First-principles data

Calculations on C5H4I2OS2 in C2/c, No. 15 with r2SCAN+D3(BJ) yield an enthalpy of formation of -0.17 eV per atom.
Calculations on Ca2HfSe4 in P21/m, No. 11 with DFT (r2SCAN) yield a cell volume per atom of 28.5 Å³ per atom.
With DFT (PBEsol), we obtain for Cd4MgHgBe2Te8 in Imm2 a hole eff. mass (directional harmonic avg.) of 0.200 m_e.
Calculations on TaPd7 in Fm-3m, No. 225 with DFT (PBEsol) yield a DOS within ~0.2 eV of E_F of 0.809 states/eV per atom.